Computed values

formula, system, method, remark, result
α-cristobalite SiO2(101) with 4.9 single silanols per nm², "reaction O-WF5* + ZnEt2 → O-WEtF4* + ZnEtF (ligand swap with a co-reactant; following O-H* + WF6 → O-WF5* + HF; the grafted W is bonded to one O of the surface), 1.63 nm² cell", HSE06-D3(BJ)//r²SCAN+rVV10 with a ωB97M-V cluster correction, not checked against measurements; a higher saddle may lie on the way, "barrier height referenced to the adsorbed state 0.66 eV; TS energy vs. separated reactants -0.08 eV; energy barrier of the reverse surface reaction, from adsorbed products 1.27 eV; overall energy barrier including desorption (largest rise from any state to a later one) 1.70 eV"
"Si(110), with one H on each top Si atom", "reaction Si2H6 → SiH2(SiH3)* + H* (opening one of the surface's Si-Si bonds), 1.25 nm² cell", ωB97M-V//r²SCAN+rVV10, r2SCAN+rVV10 missed its lab check on barriers, surface reaction barrier starting from the adsorbed state 2.90 eV; apparent activation energy relative to the separated reactants 2.60 eV
"Si0.5Ge0.5(100)-(2×1), with one Cl on each dimer atom", "etch step (*Si)2(*SiCl)GeCl + HCl(g) → (*Si)2GeCl2 + *SiHCl (HCl breaking the Ge-Si dimer bond), initial first coordination shell of one Ge: Cl at 2.16 Å and Si at 2.40, 2.41, 2.46 Å, in-plane cell area 1.22 nm²", r²SCAN+rVV10, this method missed its lab check on barriers; one random arrangement of the alloy, E(TS) − E(adsorbed state) 1.67 eV; ETS relative to the separated reactants 1.50 eV; backward reaction barrier 1.34 eV; overall energy barrier (largest energy rise from any state to any later state) 1.67 eV